Calculated properties

bare Ru(0001), reaction Hf(NEtMe)4 → Hf(NEtMe)3* + NEtMe* (Hf(NEtMe)4 = tetrakis(ethylmethylamido)hafnium), 1.01 nm² cell
functional: RPBE//r²SCAN+rVV10
remark: not checked against measurements
reaction energy with the products still adsorbed, referenced to the separated reactants: 1.78 eV

the reaction BH2OC(CF3)(CHC(CF3)(O))* → hfac* + BH2* on Rh(111), hfac: hexafluoroacetylacetonate
functional: optB88-vdW//rev-vdW-DF2
remark: not checked against measurements; a bond is so stretched that an adsorbate may be little more than its pieces
reaction energy with each species adsorbed separately: 0.16 eV